{"formula": "chalcopyrite AgAlS₂", "xc": "an optimally tuned hybrid (PBE-based, with a spin-orbit correction)", "calculated energy difference ΔEg between the smallest direct and fundamental band gaps using the optimally tuned (OT) hybrid [eV]": 0.02}
{"formula": "B8 BaO", "xc": "an optimally tuned hybrid (PBE-based, with a spin-orbit correction)", "calculated energy difference ΔEg between the smallest direct and fundamental band gaps using the optimally tuned (OT) hybrid [eV]": 0.00}
{"formula": "CaLaThB₃N₆", "sg": "No. 2", "xc": "an optimally tuned hybrid (PBE-based, with a spin-orbit correction)", "calculated energy difference ΔEg between the smallest direct and fundamental band gaps using the optimally tuned (OT) hybrid [eV]": 0.04}
{"formula": "BaYAuSe₃", "sg": "No. 63", "xc": "an optimally tuned hybrid (PBE-based, with a spin-orbit correction)", "calculated energy difference ΔEg between the smallest direct and fundamental band gaps using the optimally tuned (OT) hybrid [eV]": 0.26}